First-principles data

HSE06 hybrid DFT predicts that Cu2ZnSiSSe3 [Cm] has a computed Eg (direct) of 1.806 eV and a median of the optical transition energies of 6.162 eV.
HSE06 hybrid DFT predicts that Zn4TaNbO9 [P3c1] has a computed Eg (direct) of 4.540 eV.
r2SCAN+rVV10 predicts that NiSnSe3 [C2/m] has a computed Eg (direct) of 0.833 eV.
B3PW91 gives SiNH6F [R3m] (at p = 0.5 GPa) a computed Eg (direct) of 7.057 eV and a median of the optical transition energies of 12.56 eV.
SOGGA11-X predicts that TiPdPb [F-43m] has a computed Eg (direct) of 2.878 eV.
HSE06 hybrid DFT predicts that Na4WO5 [I4] has a computed Eg (direct) of 5.272 eV.
r2SCAN meta-GGA gives Cd3Al2O6 [R3m] a computed Eg (direct) of 0.369 eV.
DFT-LDA predicts that C30H12S4 [P-1] has a computed Eg (direct) of 0.674 eV.